At the HSE06 level, an O_C center in carbon (space group Fd-3m, No. 227) (net spin moment: 1 μB for charge +1, 0 μB for charge 0) (remark: the spin is unsure; may be a broken-symmetry spin state; such values missed their lab check) shows a lattice relaxation energy in charge state +1, starting from the relaxed structure of charge state 0 of 0.75 eV, an electron–phonon coupling strength (Huang–Rhys factor) in charge state +1, from the geometry of charge state 0 of 9.2, an effective phonon energy ħΩ in charge state +1, along the +1/0 configuration coordinate of 81 meV, a lattice relaxation energy in charge state 0, starting from the relaxed structure of charge state +1 of 0.91 eV, an electron–phonon coupling strength (Huang–Rhys factor) in charge state 0, from the geometry of charge state +1 of 12 and an effective phonon energy ħΩ in charge state 0, along the +1/0 configuration coordinate of 78 meV. At the RPBE-D3//r2SCAN+rVV10 level, HBr adsorbed on the (10-10) face of β-Si3N4 carrying 4.5 × 10¹⁴ cm⁻² NH2 and 4.5 × 10¹⁴ cm⁻² NH (coverage 0.76 per nm², reacted: split into Br (unbound) and H (on N), 1 Br-H bond opened) (remark: not checked against measurements; other products may be lower) shows an adsorption energy with surface reaction, referenced to the gas-phase molecule (exothermic negative) of -1.66 eV. At the r2SCAN+rVV10 level, the removal of one surface atom as GaBr3(g) on Br/GaAs(110) with 8.9 Br atoms nm⁻² adsorbed on the originally clean surface (1.35 nm² supercell) (remark: not checked against measurements; a rebuilt layer, which a real surface needn't reach; an upper bound) shows a minimum removal energy over the sites sampled, any ligands coming from the surface of 0.96 eV. At the HSE06 level, the F_O-F_i associate in baddeleyite (zirconium oxide) (charge +1, spin 1/2, on the O site with 3 Zr at a mean 2.09 Å, about C1 symmetry, nucleus: Zr with 7 O at 2.06 to 2.32 Å and 1 F at 2.18 Å, 2.24 Å from the atom with the most spin) (remark: the isotropic part lacks core polarization) shows an axial hyperfine parameter b of ⁹¹Zr (defined by A∥ = a + 2b) of -1.27 MHz. At the r2SCAN ΔSCF level, a Ga atom (neighbours O at 1.82, 1.83 and 1.94 Å; H at 1.60 Å; nearest metal Zn at 2.79 Å; 1.6 Å from the defect) at an O vacancy holding two H (charge 0; as two H on metals; the missing O was bonded to 2 Ga and 2 Zn; nearest metals Ga at 2.2 Å, Ga at 2.4 Å, Zn at 2.5 Å, Zn at 2.6 Å and Ga at 3.6 Å) in amorphous Ga-Zn oxide (Ga:Zn = 2:1) (remark: not checked against measurements; a learned potential made the glass) shows an E_B(Ga 2p) − ⟨E_B(Ga 2p, defect-free film)⟩ of -0.01 eV. According to r2SCAN, wurtzite GaN alloyed with Ca and Ge at 4.17% and 4.17% of the cation sites, respectively (zero stress, one Ga44Ca2Ge2N48 SQS supercell, coherent switching path through the planar layered-hexagonal structure) (remark: the same calculation in r2SCAN+rVV10 missed its lab check; real films switch at far lower fields) has an E_c,int from the path's maximum slope, forward direction of 40.5 MV/cm and an intrinsic E_c from the steepest slope of the path (backward) of 40.7 MV/cm. According to PBE0-D3(BJ)/SMD//B3LYP-D4, the cleavage of the Si–N bond by HF in water for the SiF3-N(CH3)2 cluster model of SiCN (associative pathway, 3 additional explicit waters, etchant concentration 1 mol/L) (remark: this method missed its lab check) has a ΔG_RC relative to isolated reactants (T = 25 °C) of 29.3 kJ mol⁻¹, an activation free energy ΔG‡ from the isolated reactants to TS1 at 25 °C (H transfer with formation of the Si-F bond) of 51.3 kJ mol⁻¹, a ΔG for forming the first intermediate, an adduct, from the separate reactants at 25 °C of 16.3 kJ mol⁻¹, a relative Gibbs energy of the adduct INT2 (25 °C, separated reactants as zero) of -55.6 kJ mol⁻¹, a Gibbs energy ΔG of transition state 3 (silicon–oxygen bond formation) at 25 °C with respect to the reactants at infinite separation of -39.4 kJ mol⁻¹ and a G_rel of the 3rd intermediate (adduct, T = 25 °C, zero at isolated reactants) of -70.2 kJ mol⁻¹. At the HSE06 on r2SCAN geometries level, an H atom (neighbours Ga at 1.73 Å (which has 3 O), In at 1.91 Å (3 O); nearest O at 2.58 and 2.66 Å) at an O vacancy holding one H (charge 0; as H on metal; the missing O was bonded to 2 In and 1 Ga; nearest metals In at 1.7 Å, Ga at 2.0 Å, In at 2.2 Å, Zn at 3.8 Å and In at 3.9 Å) in a-In–Ga–Zn–O with cation ratio In:Ga:Zn = 2:1:1 (remark: not checked against measurements; a learned potential made the glass; it may ionize in a larger cell; this form is never the stable one in HSE06) shows a Fermi contact term of the ¹H hyperfine interaction of 213 MHz, a ¹H hyperfine coupling tensor principal component (smallest in magnitude) of 207 MHz, an A_mid(¹H) (hyperfine principal value of intermediate magnitude) of 212 MHz and a ¹H A-tensor principal value (largest by absolute value) of 220 MHz. According to LAK on r2SCAN geometries, an O atom (bonded to 1 In and 2 Ga at 1.80 to 2.20 Å) in amorphous In-Ga-Zn oxide (In:Ga:Zn = 2:3:1) (defect-free, quenched sample 8) (remark: such values missed their lab check; a learned potential made the glass) has a nuclear quadrupole coupling constant C_Q of ¹⁷O of 5.00 MHz. At the HSE06 ΔSCF on r2SCAN+rVV10 geometries level, a Cl atom (bonded to Mo, and to Si of the surface; one of 4 alike) of intact adsorbed MoCl5 on bare Si(100) slab with p(2×2) dimer buckling (0.85 nm⁻² coverage) (remark: not checked against measurements; may be in another magnetic state; at best metastable, as a reacted form is lower; less sure, as electrons probably drifted into a level that the hole pulls down) shows a ΔBE(Cl 2p3/2) vs. Cl bonded to H in HCl(g) of -2.32 eV. According to harmonic transition-state theory on optB88-vdW//rev-vdW-DF2, the dissociation of adsorbed CH2CCH into adsorbed CHCCH and H on Ir(100) (remark: the same calculation in rev-vdW-DF2 missed its lab check on barriers) has a log10 k_f(200 °C) in s⁻¹ of 0.8, a log10 k_f(300 °C) in s⁻¹ of 3.0, a log10 k_f(400 °C) in s⁻¹ of 4.5 and a log10 of the reverse rate constant in s⁻¹ at 300 °C, per site at unit coverages of 5.0. According to HSE06 on r2SCAN geometries, Pmc21 MgZnO2 doped with 1.3×10^21 cm^-3 Hf on Mg sites (6.25% substitution) (ordered-alloy model without spin-orbit coupling, periodic arrangement of neutral dopant atoms, undoped bulk r2SCAN cell dimensions) (remark: not checked against measurements) has a zone-folding-corrected Fermi velocity ratio v_F(doped)/v_F(undoped band) of 1.04, a spectral weight of the band crossing E_F after unfolding of 87 %, a Hf-projected weight of the band at E_F of 3.3 % and a contribution of the replaced host atom to the band at the Fermi surface before doping of 0.6 %. At the harmonic transition-state theory on optB88-vdW//rev-vdW-DF2 level, SiH3N(CH3)2* → SiH2N(CH3)2* + H* on Co/Si-terminated CoSi(100) with 3.4 preadsorbed N(CH3)2 per nm² (supercell area of 1.17 nm²) (remark: the same calculation in rev-vdW-DF2 missed its lab check on clean surfaces' barriers; the layer rearranges into a higher form than its reference, and a lower one may exist; it may split as it lands; may be too fast, as any rise to the separated fragments isn't counted) shows a log10 k_f(200 °C) in s⁻¹ of 12.6, a log10 k_f(300 °C) in s⁻¹ of 12.7 and a log10 k_f(400 °C) in s⁻¹ of 12.8. According to HSE06 on r2SCAN geometries, an O atom (bonded to 3 Ga; 3.98 Å from the defect) at interstitial H (charge -1; as H on metal; nearest metals Zn at 1.6 Å, Zn at 1.7 Å, Ga at 3.2 Å, Ga at 3.2 Å and Ga at 3.5 Å) in amorphous Ga-Zn-O with Ga:Zn = 1:1 (remark: such values missed their lab check; a learned potential made the glass; usually not the lowest form at this charge; includes a lasting rearrangement of the glass) has a nuclear quadrupole coupling constant C_Q of ¹⁷O of 5.55 MHz. According to binary-encounter-Bethe (BEB) theory on G0W0 levels//ωB97X-D3(BJ), gaseous PCl5 (name: phosphorus pentachloride) (remark: not checked against measurements) has a total electron-impact ionization cross section at 100 eV of 19.0 Å², a total electron-impact ionization cross section at 200 eV of 14.6 Å², a total electron-impact ionization cross section at 500 eV of 8.30 Å² and a total electron-impact ionization cross section at 1000 eV of 4.96 Å². According to LAK on r2SCAN geometries, a Zn atom (bonded to 4 O; 3.51 Å from the defect) at an O vacancy holding one H (charge +1; as H on metal; the missing O was bonded to 1 In and 2 Zn; nearest metals Zn at 1.8 Å, In at 2.1 Å, Zn at 2.4 Å, Zn at 3.4 Å and Zn at 3.5 Å) in amorphous In-Zn-O with In:Zn = 1:1 (remark: such values missed their lab check; a learned potential made the glass; the structure isn't a minimum in HSE06) has a ⁶⁷Zn quadrupole coupling constant (C_Q) of 34.0 MHz. At the r2SCAN on HSE06 geometries level, the Mg_B-H_i associate in hexagonal boron nitride (at the measured lattice, charge +1, spin 1/2, about C1 symmetry, nucleus: N with 3 B at 1.44 to 1.45 Å, 2.42 Å from the atom with the most spin) shows a ¹⁴N nuclear quadrupole coupling constant of 0.32 MHz and a site spin magnetisation (Voronoi-cell integration) of 0.043 electrons. At the r2SCAN+rVV10 level, (Ca, W)-codoped t-HfO2 (P42/nmc) with dopants on 3.12% and 3.12% of cation sites, respectively (fully relaxed, single Hf30CaWO64 SQS) (remark: this method missed its lab check) shows a total energy relative to the ferroelectric orthorhombic phase (Pca21) of 55.5 meV per formula unit. At the rev-vdW-DF2 level, the CoCl adsorbate on the CoAl(110) slab with mixed Al–Co termination and a pre-existing adlayer of 6.6 CH3 units per nm² (supercell area of 0.91 nm²) shows a shortest adsorbate-to-substrate Co–Al bond distance of 2.27 Å, a nearest-neighbor distance from adsorbate Co to surface Co of 2.50 Å, a shortest adsorbate-to-substrate Cl–Co bond distance of 2.30 Å and a Co–Cl bond length in the adsorbate of 2.15 Å. At the r2SCAN+rVV10 level, the band of the Ti-Cl stretch of Cl bonded to Mo and Ti (one mode per cell) at the reacting site after the step TiCl2* → TiCl* + Cl* (earlier: TiCl4 dissociates at its bond to Cl, then the fragment gives Cl to the face) on bare Mo(110) (1.1 nm² cell) (remark: not checked against measurements; the product may have lower forms) shows an infrared intensity per cell for polarization perpendicular to the surface of 4.8 km/mol. According to B3LYP-D4/C-PCM with no outer waters, the [Au(C2H4NO2)(OH)(H2O)]⁺ cation in water (square planar, singlet, ligand bound by 1 amine N and 1 carboxyl O; ligand, in any protonation state: glycinate) has an O-H bond distance (most positive H) of 0.977 Å, a zero point energy E_ZP of 291.0 kJ mol⁻¹ and a CN of Au of 4. According to RPBE on r2SCAN+rVV10 geometries, a shorted Hf0.5Zr0.5O2-based FeCAP (Pca21 phase, (111) orientation) with Ir(111) electrodes (6 cation planes thick, ordered alloy, fcc Ir strained to fit the film, abrupt single-domain model, polarization counted from cubic fluorite, with 1/2 O removed for each outermost cation at its top interface, at the bottom electrode) (remark: the same calculation in r2SCAN+rVV10 missed its lab check; includes any change in the interface's bonding) has a Φ_n(P away from electrode) − Φ_n(P toward electrode) of -0.18 eV. At the LAK ΔSCF on r2SCAN geometries level, a Hf atom (bonded to 7 O at 1.98 to 2.31 Å; bonded to the added O; 2.7 Å into the monoclinic HfO2(010) from the electrode's outer plane) at interstitial O (1.5 Å outside the electrode's outer plane) in a stack of monoclinic-phase HfO2(010) capacitor with Mo(110) electrodes and 5.6 excess O atoms per nm² (remark: atoms' shifts narrowly missed their lab check; one small model of the interface; the oxide's binding energies are probably too high) shows a Hf 4f binding energy relative to gas-phase HfF4 (solid referenced to the Fermi level, gas to the vacuum level) of -8.91 eV. According to harmonic transition-state theory on RPBE//rev-vdW-DF2, cyclo[CH(SiCl2)CHCHCHCH](ads) → C5H5(ads) + SiCl2(ads) over Si-terminated Mo5Si3 (110) has a log10 k_f(200 °C) in s⁻¹ of 4.7, a log10 k_f(300 °C) in s⁻¹ of 6.3, a log10 k_f(400 °C) in s⁻¹ of 7.4 and a log10 of the reverse rate constant in s⁻¹ at 300 °C, per site at unit coverages of 7.0.